Task: estimate the HSEsol result for Ruddlesden-Popper Ba2ZrO4 (space group I4/mmm).
Answer: calculated widest gap near the Fermi level 4.549 eV and calculated gap between filled and empty levels 4.549 eV

Task: estimate the HSE06 result for a neutral S-on-Pd antisite (site 1 of 2) in SrPd2S4 (space group P21/m) (28-atom cell).
Answer: calculated widest gap near the Fermi level 1.389 eV and calculated gap between filled and empty levels 1.389 eV

Task: estimate the LDA result for FrNa2SbS4 (space group I-42m, no. 121).
Answer: calculated widest gap near the Fermi level 2.099 eV and calculated gap between filled and empty levels 2.099 eV

Q: What does HSE06 give for a neutral S vacancy (site 1 of 2) in Zn6S5Se (space group P31m) (36-atom cell)?
A: The calculated widest gap near the Fermi level is 2.901 eV and the calculated gap between filled and empty levels is 2.901 eV.

Q: What does HSE06 give for Lu2GeSiO7 (space group Cm)?
A: The calculated widest gap near the Fermi level is 6.145 eV and the calculated gap between filled and empty levels is 6.145 eV.

Q: What does r2SCAN0 give for LiAlMo2O8 (space group P-1, no. 2)?
A: The calculated widest gap near the Fermi level is 6.397 eV and the calculated gap between filled and empty levels is 6.397 eV.

Task: estimate the LDA result for a neutral lanthanum monovacancy (V(La)) (next to 6 Se) in La4SSe5 (space group Immm, no. 71) (calculated in a cell of 30 atoms) (remark: doubtful: the moment doesn't fit the electron count, so bands are partly filled on this k-mesh).
Answer: calculated widest gap near the Fermi level 0.385 eV and calculated gap between filled and empty levels 0.000 eV

Q: What does TASK give for Zn substituting for Cd in wurtzite CdSe (space group P63mc) (12.5% Zn)?
A: The calculated widest gap near the Fermi level is 2.086 eV and the calculated gap between filled and empty levels is 2.086 eV.
Measurements on undoped CdSe (hexagonal, P63mc) find a band gap of 1.74 eV.

Task: estimate the HSE06 result for BeCu2SnTe4 (space group I-4, no. 82).
Answer: calculated widest gap near the Fermi level 0.911 eV and calculated gap between filled and empty levels 0.911 eV

Task: estimate the optB88-vdW result for WMo3S7Se (space group Cm).
Answer: calculated widest gap near the Fermi level 0.882 eV and calculated gap between filled and empty levels 0.882 eV

Q: What does GW (G0W0 from r2SCAN) give for CaMn2As2 (space group P-3m1, no. 164)?
A: The calculated widest gap near the Fermi level is 0.888 eV and the calculated gap between filled and empty levels is 0.888 eV.

Task: estimate the CAM-B3LYP result for a neutral zinc antisite on the cadmium site (Zn(Cd)) (site 2 of 2) in CdZnO2 (space group R3m, no. 160) (calculated in a cell of 32 atoms).
Answer: calculated widest gap near the Fermi level 4.335 eV and calculated gap between filled and empty levels 4.335 eV

Task: estimate the HSE06 result for RbNaS (space group P4/nmm, no. 129).
Answer: calculated widest gap near the Fermi level 3.409 eV and calculated gap between filled and empty levels 3.409 eV

Task: estimate the B3LYP result for BaIrAlO6 (space group P312).
Answer: calculated widest gap near the Fermi level 1.348 eV and calculated gap between filled and empty levels 1.348 eV

Task: estimate the HISS result for a sulfur-on-chlorine substitution (S(Cl)) in CsMgTlCl6 (space group P312, no. 149) (1-in-18 replacement) (remark: doubtful).
Answer: calculated widest gap near the Fermi level 2.878 eV

Q: What does HISS give for a neutral selenium antisite on the sulfur site (Se(S)) (site 5 of 5) in MgZn5S5Se (space group P3m1, no. 156) (calculated in a cell of 48 atoms)?
A: The calculated widest gap near the Fermi level is 3.196 eV and the calculated gap between filled and empty levels is 3.196 eV.

Task: estimate the HSE06 result for KNbO3 (space group Amm2, no. 38).
Answer: calculated widest gap near the Fermi level 3.611 eV and calculated gap between filled and empty levels 3.611 eV

Q: What does PBEsol give for MgGa11B3N3P12 (space group Cm, no. 8)?
A: The calculated widest gap near the Fermi level is 0.736 eV and the calculated gap between filled and empty levels is 0.000 eV.

Q: What does HSE06 give for a neutral boron antisite on the antimony site (B(Sb)) in B4PAs2Sb (space group R3m, no. 160) (calculated in a cell of 32 atoms)?
A: The calculated widest gap near the Fermi level is 0.658 eV and the calculated gap between filled and empty levels is 0.000 eV.

Task: estimate the HSE06 result for a neutral gallium interstitial (Ga(i)) in In4Ga4P3As5 (space group P3m1, no. 156) (calculated in a cell of 48 atoms).
Answer: calculated widest gap near the Fermi level 0.256 eV and calculated gap between filled and empty levels 0.000 eV

Task: estimate the HISS result for a molybdenum-on-niobium substitution (Mo(Nb)) in NbOI3 (space group C2, no. 5) (1-in-6 replacement).
Answer: calculated widest gap near the Fermi level 1.748 eV, calculated gap between filled and empty levels 1.748 eV and net spin moment of the cell 1 μB

Q: What does evGW0@PBEsol give for a lead-on-tin substitution (Pb(Sn)) in SnSi2Ge3 (space group Cc, no. 9) (1-in-6 replacement)?
A: The calculated widest gap near the Fermi level is 0.622 eV and the calculated gap between filled and empty levels is 0.622 eV.

Q: What does r2SCAN give for AgIn5S4Se4 (space group P-42m)?
A: The calculated widest gap near the Fermi level is 0.666 eV and the calculated gap between filled and empty levels is 0.666 eV.

Task: estimate the PBEsol result for a neutral oxygen monovacancy (V(O)) (next to 3 In and 1 Zn) in Zn2In3AlO8 (space group R-3m, no. 166) (calculated in a cell of 28 atoms).
Answer: calculated widest gap near the Fermi level 0.725 eV and calculated gap between filled and empty levels 0.725 eV